Computed values

monoclinic molybdenum arsenide (MoAs2) (space group C2/m, #12), Ca at the Mo position (Ca_Mo), 16.7% Ca by DFT (r2SCAN) => density of states within about 0.4 eV of the Fermi level 0.331 states/eV per atom
rhombohedral scandium indium sulfide (ScInS2) (space group R-3m, #166) by DFT (r2SCAN) => formation energy -1.51 eV/atom
Ni5Ge3 (space group P63/mcm), Al substituting for Ge, 1 in 12 by SOGGA => density of states within about 0.4 eV of the Fermi level 0.421 states/eV per atom
tetragonal NbRhAu intermetallic (space group I4mm, #107), (110)-oriented surface, 11.9 Å film by r²SCAN+SOC => work function 4.87 eV
cubic rhodium bismuth sulfide (Rh3Bi2S2) (space group I213, #199) by DFT (r2SCAN) => density of states within about 0.4 eV of the Fermi level 0.480 states/eV per atom
D03-ordered Fe3Al, Sc at the Al position (Sc_Al), 1 in 8 by r²SCAN+rVV10 => substitution energy 0.89 eV
CdPd8Te6 (space group Cm), close pair by HSE12s => density of states within about 0.4 eV of the Fermi level 0.385 states/eV per atom
TiPd intermetallic, thin (010)-oriented layer, about 11 Å thick (on the ordered crystal's own axes) by BEEF-vdW => work function 4.33 eV